First-principles data

Crystal & Space group & Theory & E$_f$ [eV/atom] \\
\hline
Y$_2$NbCu$_6$ & #191 & PET-OMat-S (machine-learned potential) & 0.0 \\
Ag$_2$CaSiSSe$_3$ & #8 & PBEsol & -0.7 \\